{"compound": "Zr4AuIn3 intermetallic", "space_group": "P4/mmm, #123", "system": "(104) facet", "method": "r²SCAN", "work function φ [eV]": 4.14}
{"compound": "Ho3AlN (holmium aluminum nitride)", "space_group": "Pm-3m, #221", "system": "(110) facet", "method": "r²SCAN", "work function φ [eV]": 2.67}
{"compound": "FeAl2O4 spinel", "system": "(100) facet", "method": "r²SCAN", "work function φ [eV]": 3.84}
{"compound": "BiPtTe (bismuth platinum telluride)", "space_group": "P213, #198", "system": "(201) facet", "method": "r²SCAN", "work function φ [eV]": 4.65}
{"compound": "Nb6Mo5Os intermetallic", "space_group": "Immm, #71", "system": "(123) facet", "method": "r²SCAN", "work function φ [eV]": 4.47}
{"compound": "ZrNb3C4 (zirconium niobium carbide)", "space_group": "R-3m, #166", "system": "(01-18) facet", "method": "GGA-PBEsol", "work function φ [eV]": 3.63}
{"compound": "Sc3Mn4Ge4 (scandium manganese germanide)", "space_group": "Immm, #71", "system": "(015) facet", "method": "r²SCAN", "work function φ [eV]": 3.88}
{"compound": "La4Ni2Ru intermetallic", "space_group": "I-42d, #122", "system": "(001) facet, non-spin-polarized", "method": "r²SCAN", "work function φ [eV]": 2.45}
{"compound": "LaLuO2 (lanthanum lutetium oxide)", "space_group": "R-3m, #166", "system": "(10-11) facet", "method": "r²SCAN", "work function φ [eV]": 2.84}
{"compound": "Ti5Si2C3", "space_group": "R-3m, #166", "system": "(01-18) facet", "method": "r²SCAN", "work function φ [eV]": 3.44}
{"compound": "Zr4TiN5 (zirconium titanium nitride)", "space_group": "I4/m, #87", "system": "(310) facet", "method": "r²SCAN", "work function φ [eV]": 2.21}
{"compound": "Sr5Bi3 intermetallic", "space_group": "P63/mcm, #193", "system": "(11-22) facet", "method": "r²SCAN", "work function φ [eV]": 2.88}